First-principles data

crystal; symmetry; case; theory; result; measured
ScZr2Co3Sb3; Imm2; -; DFT-r2SCAN; incompressibility 134 GPa; -
NdBCTe; Cmce; -; r2SCAN+rVV10; heat of formation -0.86 eV/atom; -
Ca8(OH)14Te·H2O; No. 8; -; r2SCAN+rVV10; "volumetric mass density 2.40 g/cm³; ΔE vs. competing phases 43 meV per atom; crystal binding energy relative to isolated atoms 4.44 eV/atom"; -
BaLa2Cu2O7; No. 139; -; DFT-r2SCAN; heat of formation -2.37 eV/atom; -
InAl2As3; No. 36; -; DFT-HSE06; calculated band-gap energy 2.01 eV; -
NaW4Si9P15; No. 164; -; r2SCAN+rVV10; volume per atom 19.7 Å3/atom; -
Nb3Sb; Pm-3n; -; DFT-r2SCAN; "volumetric mass density 9.03 g/cm³; ΔE vs. competing phases -140 meV per atom; crystal binding energy relative to isolated atoms 5.82 eV/atom; electronic DOS g(EF) 0.33 per eV per atom"; density = 8.83 g/cm³ (β-W)
CuCr2N3; R-3m; -; DFT-r2SCAN; volume per atom 9.9 Å3/atom; -
InNHF; No. 29; -; HSE06+D3; total magnetic moment per atom 0.00 μ_B/atom; -
CsRh28Te4; P4/mmm; -; r2SCAN+rVV10; incompressibility 75 GPa; -
NaPtAsS2; Cmc21; -; rev-vdW-DF2; volume per atom 20.8 Å3/atom; -
Zr2W3Si; No. 194; (10-10) surface; DFT-r2SCAN; surface energy σ 2.60 J m-2; -
CuMgSi2O6; P21/c; -; DFT-r2SCAN; heat of formation -2.57 eV/atom; -
LaY2IrN; No. 63; -; DFT-r2SCAN; total magnetic moment per atom 0.00 μ_B/atom; -
LiGa5S8; No. 5; -; r2SCAN+rVV10; total magnetic moment per atom 0.00 μ_B/atom; -
Ga16Ge15As8Te8; P3m1; -; DFT-r2SCAN; volume per atom 26.3 Å3/atom; -